When NaSe₂Yb [R-3m, No. 166] is calculated with r²SCAN, the Yb–Se nearest-neighbor distance is 2.84 angstrom and the Na–Se nearest-neighbor distance is 3.02 angstrom.

When GaLaS₄Sr [P2₁/m, No. 11] is calculated with r2SCAN+rVV10, the enthalpy of formation is -1.92 eV per atom.

We ran r²SCAN on F₈InNa₂Sr [Pmmm, No. 47] and found that its spontaneous magnetization is 0.072 T and its DOS spin polarization at E_F is -100 %.

We ran HSE on C₇H₃Br₂N [C2/m, No. 12] and found that its computed E_g (direct) is 4.18 eV and its computed E_gap with SO coupling is 4.12 eV.

We ran r2SCAN+rVV10 on K2Er2NpSe6 [C2/m] and found that its total magnetic moment without the 4f contribution is 0.00 μB per formula unit.

When C26H22N4O6 [P-1] is calculated with r2SCAN+rVV10, the elastic shear modulus is 5.9 GPa, the Young's modulus E is 16.0 GPa, the Poisson ratio is 0.35, the density ρ is 1.54 g/cc, the bulk modulus B is 16.4 GPa and the universal elastic anisotropy (A_U) is 3.3.

We ran r²SCAN on La₂Rh₂Zn₁₅ [R-3m, No. 166] and found that its bare intraband plasma frequency ħω_p is 3.44 eV, its lowest principal unscreened plasma frequency is 3.00 eV, its lowest volume plasmon energy E_p is 13.03 eV, its plasmonic FOM (−Re ε/Im ε) at 633 nm is 0.48, its opaque-surface solar absorptance α_sol is 32 % and its light transmittance τ_v of a 10 nm layer is 23 %.

When CsSr2NpO5 [Immm] is calculated with r²SCAN, the magnitude of the Np spin magnetic moment with spin-orbit coupling is 1.67 Bohr magnetons.